crystal  space group  system  method  remark  ¹⁷O quadrupole coupling constant [MHz]  net spin within the atom's Voronoi cell [electrons]
monoclinic hafnia  P2₁/c  pair made of a calcium atom occupying a hafnium lattice site and a sulfur atom occupying an oxygen lattice site, charge -1, spin 1/2, on the O site with 3 Hf at a mean 2.08 Å, about C1 symmetry, nucleus: O with 3 Hf at 2.05 to 2.25 Å and 1 S at 2.35 Å, 2.35 Å from the atom with the most spin  r2SCAN on HSE06 geometries  this charge is never the stable one  -2.83  0.264